compound & space group & method & mean density of states in a window of roughly ±0.2 eV centred on EF [states/eV per atom] \\
\hline
AgCu2Sn & P21/m & DFT (LDA) & 0.283 \\